Simulation summary

Compound, Case, Functional, Remark, Result
amorphous InGaZnO4 with a low mass density of 5.53 g cm⁻³, "In atom (bonded to 5 O; to 6 O without the defect; 2.67 Å from the defect) at an O vacancy (charge +2; the missing O was bonded to 2 In, 1 Ga and 1 Zn; nearest metals Ga at 2.0 Å, Zn at 2.0 Å, In at 2.2 Å, In at 2.7 Å and In at 2.8 Å)", LAK on r²SCAN geometries, "such values missed their lab check, which had only other elements; a learned potential made the glass", ¹¹⁵In NMR quadrupolar coupling parameter C_Q 141 MHz
amorphous In-Ga-Zn-O (In:Ga:Zn = 1:3:2), "In atom (bonded to 5 O; 2.66 Å from the defect) at interstitial H (charge +1; as a hydroxyl; nearest metals Zn at 2.4 Å, Zn at 2.5 Å, Ga at 2.6 Å, Zn at 2.7 Å and In at 2.7 Å)", HSE06 on r²SCAN geometries, "such values missed their lab check, which had only other elements; a learned potential made the glass", ¹¹⁵In NMR quadrupolar coupling parameter C_Q -285 MHz
amorphous In-Ga-Zn-O (In:Ga:Zn = 10:1:1), "In atom (bonded to 5 O at 2.02 to 2.28 Å), melt-quench model no. 3, without defects", HSE06 on r²SCAN geometries, "such values missed their lab check, which had only other elements; a learned potential made the glass", ¹¹⁵In NMR quadrupolar coupling parameter C_Q -375 MHz
amorphous indium zinc oxide with an atomic In:Zn ratio of 1:1, "In atom (bonded to 6 O at 2.16 to 2.38 Å), melt-quench model no. 3, without defects", HSE06 on r²SCAN geometries, "such values missed their lab check, which had only other elements; a learned potential made the glass", ¹¹⁵In NMR quadrupolar coupling parameter C_Q -155 MHz
amorphous In-Ga-Zn-O (In:Ga:Zn = 5:1:3), "In atom (bonded to 5 O and 1 H; to 5 O without the defect; 2.17 Å from the defect) at an O vacancy holding one H (charge +1; as H on metal; the missing O was bonded to 3 In and 1 Zn; nearest metals In at 1.9 Å, In at 2.5 Å, In at 2.5 Å, Zn at 2.6 Å and In at 3.3 Å)", LAK on r²SCAN geometries, "such values missed their lab check, which had only other elements; a learned potential made the glass; includes a lasting rearrangement of the glass; the sign means little, as η is near 1", ¹¹⁵In NMR quadrupolar coupling parameter C_Q 247 MHz
amorphous In-Ga-Zn oxide (In:Ga:Zn = 2:1:1), "In atom (bonded to 5 O; to 6 O without the defect; 2.47 Å from the defect) at an O vacancy (charge +2; the missing O was bonded to 2 In and 2 Zn; nearest metals Zn at 2.2 Å, Zn at 2.4 Å, In at 2.5 Å, In at 2.7 Å and Ga at 2.9 Å)", HSE06 on r²SCAN geometries, "such values missed their lab check, which had only other elements; a learned potential made the glass; includes a lasting rearrangement of the glass", ¹¹⁵In NMR quadrupolar coupling parameter C_Q 341 MHz
amorphous In-Ga-Zn oxide (In:Ga:Zn = 4:1:1), "In atom (bonded to 5 O; 3.87 Å from the defect) at an O vacancy (charge +2; the missing O was bonded to 3 In and 1 Zn; nearest metals Zn at 2.1 Å, In at 2.4 Å, In at 2.7 Å, In at 2.8 Å and Ga at 3.2 Å)", HSE06 on r²SCAN geometries, "such values missed their lab check, which had only other elements; a learned potential made the glass; includes a lasting rearrangement of the glass", ¹¹⁵In NMR quadrupolar coupling parameter C_Q 212 MHz
amorphous In-Ga-Zn oxide (In:Ga:Zn = 3:1:1), "In atom (bonded to 6 O; to 5 O without the defect; 2.53 Å from the defect) at interstitial H (charge -1; as a hydroxyl; nearest metals Ga at 2.3 Å, In at 2.5 Å, In at 2.5 Å, In at 2.8 Å and Ga at 2.9 Å)", LAK on r²SCAN geometries, "such values missed their lab check, which had only other elements; a learned potential made the glass; it may ionize in a larger cell; metals trap two of the electrons, and in HSE06 such forms are almost never as stable as charge +1; includes a lasting rearrangement of the glass", ¹¹⁵In NMR quadrupolar coupling parameter C_Q 104 MHz
amorphous In-Ga-Zn oxide (In:Ga:Zn = 5:1:6), "In atom (bonded to 5 O; 3.77 Å from the defect) at an O vacancy (charge +2; the missing O was bonded to 3 In; nearest metals In at 2.3 Å, In at 2.5 Å, In at 3.0 Å, In at 3.2 Å and In at 3.3 Å)", HSE06 on r²SCAN geometries, "such values missed their lab check, which had only other elements; a learned potential made the glass; includes a lasting rearrangement of the glass", ¹¹⁵In NMR quadrupolar coupling parameter C_Q 273 MHz
amorphous In-Ga-Zn-O (In:Ga:Zn = 3:2:1), "In atom (bonded to 4 O; 2.67 Å from the defect) at interstitial H (charge -1; as H on metal; nearest metals Ga at 1.6 Å, In at 2.5 Å, In at 2.7 Å, Ga at 3.2 Å and Ga at 3.3 Å)", LAK on r²SCAN geometries, "such values missed their lab check, which had only other elements; a learned potential made the glass; usually not the lowest form at this charge; includes a lasting rearrangement of the glass; the sign means little, as η is near 1", ¹¹⁵In NMR quadrupolar coupling parameter C_Q 206 MHz
amorphous indium gallium oxide with an atomic In:Ga ratio of 1:2, "In atom (bonded to 6 O; 3.86 Å from the defect) at interstitial H (charge -1; as H on metal; nearest metals Ga at 1.5 Å, Ga at 2.2 Å, Ga at 2.8 Å, Ga at 3.1 Å and Ga at 3.7 Å)", LAK on r²SCAN geometries, "such values missed their lab check, which had only other elements; a learned potential made the glass; usually not the lowest form at this charge; includes a lasting rearrangement of the glass", ¹¹⁵In NMR quadrupolar coupling parameter C_Q 61 MHz
amorphous In-Ga-Zn-O (In:Ga:Zn = 4:2:3), "In atom (bonded to 6 O; 2.53 Å from the defect) at interstitial H (charge -1; as a hydroxyl; nearest metals Zn at 2.5 Å, In at 2.5 Å, In at 2.5 Å, In at 2.7 Å and Zn at 2.9 Å)", r2SCAN meta-GGA, "such values missed their lab check, which had only other elements; a learned potential made the glass; it may ionize in a larger cell; metals trap two of the electrons, and in HSE06 such forms are almost never as stable as charge +1", ¹¹⁵In NMR quadrupolar coupling parameter C_Q -91 MHz; quadrupolar asymmetry 0.62
amorphous indium gallium oxide with an atomic In:Ga ratio of 1:1, "In atom (bonded to 5 O at 2.04 to 2.25 Å), melt-quench model no. 4, without defects", LAK on r²SCAN geometries, "such values missed their lab check, which had only other elements; a learned potential made the glass", ¹¹⁵In NMR quadrupolar coupling parameter C_Q -336 MHz
amorphous indium gallium oxide with an atomic In:Ga ratio of 3:1, "In atom (bonded to 4 O; to 5 O without the defect; 2.02 Å from the defect) at an O vacancy (charge 0; the missing O was bonded to 2 In and 1 Ga; nearest metals Ga at 1.6 Å, In at 2.0 Å, In at 2.2 Å, Ga at 3.0 Å and In at 3.5 Å)", HSE06 on r²SCAN geometries, "such values missed their lab check, which had only other elements; a learned potential made the glass", ¹¹⁵In NMR quadrupolar coupling parameter C_Q 127 MHz
amorphous In-Zn oxide (In:Zn = 1:3), "In atom (with a share of the trapped electrons; neighbours O at 2.12, 2.14, 2.23 and 2.27 Å; nearest metal Zn at 2.65 Å; 2.04 Å from the defect) at an O vacancy holding one H (charge -1; as H on metal; the missing O was bonded to 1 In and 3 Zn; nearest metals Zn at 1.5 Å, Zn at 1.8 Å, In at 2.0 Å, Zn at 2.5 Å and Zn at 3.1 Å)", LAK on r²SCAN geometries, "such values missed their lab check, which had only other elements; a learned potential made the glass; it may ionize in a larger cell; metals trap two of the electrons, and in HSE06 such forms are almost never as stable as charge +1", ¹¹⁵In NMR quadrupolar coupling parameter C_Q -212 MHz; quadrupolar asymmetry 0.63
In2O3 in the amorphous state, "In atom (bonded to 5 O; to 6 O without the defect; 2.33 Å from the defect) at an O vacancy (charge +2; the missing O was bonded to 3 In; nearest metals In at 2.1 Å, In at 2.1 Å, In at 2.3 Å, In at 3.5 Å and In at 3.6 Å)", HSE06 on r²SCAN geometries, "such values missed their lab check, which had only other elements; a learned potential made the glass; includes a lasting rearrangement of the glass", ¹¹⁵In NMR quadrupolar coupling parameter C_Q 127 MHz
amorphous In-Ga-Zn-O (In:Ga:Zn = 2:2:1), "In atom (bonded to 5 O at 2.05 to 2.37 Å), melt-quench model no. 4, without defects", LAK on r²SCAN geometries, "such values missed their lab check, which had only other elements; a learned potential made the glass; the sign means little, as η is near 1", ¹¹⁵In NMR quadrupolar coupling parameter C_Q -203 MHz
amorphous In-Ga-Zn-O (In:Ga:Zn = 3:1:2), "In atom (bonded to 5 O; to 6 O without the defect; 2.54 Å from the defect) at interstitial H (charge +1; as a hydroxyl; nearest metals Zn at 2.5 Å, In at 2.5 Å, Zn at 2.7 Å, In at 2.8 Å and Ga at 3.5 Å)", HSE06 on r²SCAN geometries, "such values missed their lab check, which had only other elements; a learned potential made the glass; includes a lasting rearrangement of the glass", ¹¹⁵In NMR quadrupolar coupling parameter C_Q -81 MHz
amorphous indium zinc oxide with an atomic In:Zn ratio of 2:1, "In atom (bonded to 6 O at 2.07 to 2.34 Å), melt-quench model no. 1, without defects", r²SCAN with semicore states, "such values missed their lab check, which had only other elements; a learned potential made the glass; the sign means little, as η is near 1", ¹¹⁵In NMR quadrupolar coupling parameter C_Q -257 MHz
amorphous In-Ga-Zn-O (In:Ga:Zn = 1:4:1), "In atom (bonded to 5 O at 2.02 to 2.24 Å), melt-quench model no. 1, without defects", HSE06 on r²SCAN geometries, "such values missed their lab check, which had only other elements; a learned potential made the glass", ¹¹⁵In NMR quadrupolar coupling parameter C_Q 154 MHz